{"compound": "AlN", "space_group": "Fm-3m", "system": "C substituting for N, 3.7% C", "method": "r²SCAN", "remark": "doubtful", "total magnetization of the cell [Bohr magnetons]": 1, "largest local spin magnetic moment μ_spin [Bohr magnetons]": 0.275}
{"compound": "monoclinic Al₂B₃N₅", "space_group": "C2", "system": "neutral N vacancy (site 2 of 3), cell size N_atoms = 30", "method": "GGA-PBE", "total magnetization of the cell [Bohr magnetons]": 0.999, "largest local spin magnetic moment μ_spin [Bohr magnetons]": 0.181}
{"compound": "triclinic silicon(IV) oxide", "space_group": "P1", "system": "B substituting for Si (site 4 of 4), sublattice concentration 1/8", "method": "GGA-PBE", "total magnetization of the cell [Bohr magnetons]": 1, "largest local spin magnetic moment μ_spin [Bohr magnetons]": 0.378}
{"compound": "trigonal CdMgSe₂", "space_group": "P3m1", "system": "neutral H interstitial, cell size N_atoms = 36", "method": "HSE06", "remark": "doubtful", "total magnetization of the cell [Bohr magnetons]": 1}
{"compound": "tetragonal magnesium difluoride", "system": "O substituting for F, sublattice concentration 1/16", "method": "PBE+D3(BJ)", "total magnetization of the cell [Bohr magnetons]": 1, "largest local spin magnetic moment μ_spin [Bohr magnetons]": 0.963}
{"compound": "β-trisilicon tetranitride", "space_group": "P6₃/m", "system": "O substituting for N (site 2 of 2), sublattice concentration 1/16", "method": "SCAN", "remark": "doubtful: the moment doesn't fit the electron count, so bands are partly filled on this k-mesh", "total magnetization of the cell [Bohr magnetons]": 0.545, "largest local spin magnetic moment μ_spin [Bohr magnetons]": 0.030}
{"compound": "monoclinic InSc₃Y₂N₆", "space_group": "Pm", "system": "neutral Y vacancy (site 1 of 2), cell size N_atoms = 36", "method": "GGA-PBE", "remark": "doubtful: the moment doesn't fit the electron count, so bands are partly filled on this k-mesh", "total magnetization of the cell [Bohr magnetons]": 0.750, "largest local spin magnetic moment μ_spin [Bohr magnetons]": 0.092}
{"compound": "alpha-lithium iodate", "system": "neutral Li on the I site, cell size N_atoms = 30", "method": "PBEsol+D3(BJ)", "total magnetization of the cell [Bohr magnetons]": 2, "largest local spin magnetic moment μ_spin [Bohr magnetons]": 0.193}
{"compound": "Pb2SSe", "space_group": "P4/nmm", "system": "Sb substituting for S, 1 in 8", "method": "GGA-PBEsol", "remark": "doubtful", "total magnetization of the cell [Bohr magnetons]": 0.246, "largest local spin magnetic moment μ_spin [Bohr magnetons]": 0.050}
{"compound": "O3-RhNaO₂", "system": "neutral Na vacancy, cell size N_atoms = 28", "method": "GGA-PBEsol", "total magnetization of the cell [Bohr magnetons]": 0.976, "largest local spin magnetic moment μ_spin [Bohr magnetons]": 0.102}
{"compound": "cubic GaV₆Ge", "space_group": "Pm3̄", "system": "neutral Ga on the Ge site, cell size N_atoms = 32", "method": "GGA-PBEsol", "total magnetization of the cell [Bohr magnetons]": 4.266, "largest local spin magnetic moment μ_spin [Bohr magnetons]": 0.151}
{"compound": "SnSiO4", "space_group": "Cmmm", "system": "N substituting for O (4-fold site), 12.5% N", "method": "mBJ", "total magnetization of the cell [Bohr magnetons]": 1, "largest local spin magnetic moment μ_spin [Bohr magnetons]": 0.664}
{"compound": "monoclinic NbTaLu₂O₈", "space_group": "P2", "system": "neutral Ta on the Lu site (site 1 of 2), cell size N_atoms = 24", "method": "GGA-PBE", "total magnetization of the cell [Bohr magnetons]": 1.999, "largest local spin magnetic moment μ_spin [Bohr magnetons]": 0.520}
{"compound": "W3MoSe8", "space_group": "Pmm2", "system": "Bi substituting for Se (site 3 of 4), 1 in 16", "method": "GGA-PBEsol", "remark": "doubtful", "total magnetization of the cell [Bohr magnetons]": 0.000, "largest local spin magnetic moment μ_spin [Bohr magnetons]": 0.000}
{"compound": "rhombohedral GaScN₂", "space_group": "R3̄m", "system": "Cd substituting for Ga, sublattice concentration 1/7", "method": "GGA-PBE", "remark": "doubtful", "total magnetization of the cell [Bohr magnetons]": 0.300, "largest local spin magnetic moment μ_spin [Bohr magnetons]": 0.026}
{"compound": "monoclinic Ga₄SeS₃", "space_group": "Pm", "system": "neutral Ga self-interstitial, cell size N_atoms = 32", "method": "PBE+D4", "total magnetization of the cell [Bohr magnetons]": 0.964, "largest local spin magnetic moment μ_spin [Bohr magnetons]": 0.300}